DFT results

With hybrid DFT (HSE06), we obtain for Y3ScO6 [R-3] a phonon thermal conductivity κph at room temperature in the best heat-conducting direction, calculated with HSE06 of 12.59 W/m·K.
With r2SCANh, we obtain for Mg2Ti3O8 [P6_3mc] a formation energy from the elements of -3.2 eV/atom.
Calculations on NbV3O10 [P21] with r2SCAN+U yield a bulk modulus B0 of 31 GPa.
With DFT (r2SCAN), we obtain for NaCaMgSbTe [P3m1] a magnetic moment of 0.0 μ_B/atom.
With DFT (r2SCAN), we obtain for Mg2BeSiB2C2 [P3m1] a computed Eg of 0.0 eV.
With DFT (r2SCAN), we obtain for NaBa2CaHf3TaO12 [P1] a formation energy from the elements of -3.4 eV/atom.
With DFT (r2SCAN), we obtain for Mg3MoB8 [P6/mmm] an ω_log (r2SCAN) of 47.7 meV, a defect-free London length λL with the r2SCAN functional of 47 nm, a coherence length ξ of the defect-free superconductor calculated with the r2SCAN functional of 99 nm, a superconducting gap variation over the Fermi surface (r2SCAN) of 388 % and a r2SCAN product λ⟨ω²⟩ of EPC constant and mean square phonon frequency of 2166 meV².
Calculations on CoSnNb2O8 [C2/m] with r2SCAN+U yield a shear modulus G of 83 GPa and an elastic modulus of 215 GPa.
Calculations on a (102)-oriented surface of MgSb2S4 [Pnma] with r2SCAN+rVV10 yield an E_surf of 0.4 J/m^2.
With DFT (r2SCAN), we obtain for V4Mo3 [R-3] a formation energy from the elements of -0.1 eV/atom.
With hybrid DFT (HSE06), we obtain for corundum-type Co2O3 a magnetic moment of 0.0 μ_B/atom.
Calculations on Mg4Zr13O30 [P-1] with DFT (r2SCAN) yield a formation energy from the elements of -3.6 eV/atom.
With DFT (r2SCAN), we obtain for Y4Al2O [I4/mmm] a shear modulus G of 41 GPa and an elastic modulus of 104 GPa.
With r2SCANh, we obtain for Bi10Ti12O39 [P1] a cell volume per atom of 13 Å³ per atom.
Calculations on Ba2Ni3N2 [Cmce] (double counting: following, bands: r2scan, kelvin: 600, wavelength: 5000) with r2SCAN+DMFT at 600 K with no U on the anions, paramagnetic, from the conductivity under 0.5 eV yield a DMFT plasma frequency from the optical conductivity below 0.5 eV of 2.51 eV.
Calculations on ZrOS [R-3m] with HSE06 with independent particles, at long wavelengths yield a HSE06 independent-particle birefringence in the long-wavelength limit of 0.165 and a static refractive index (HSE06, independent-particle approximation) of 2.33.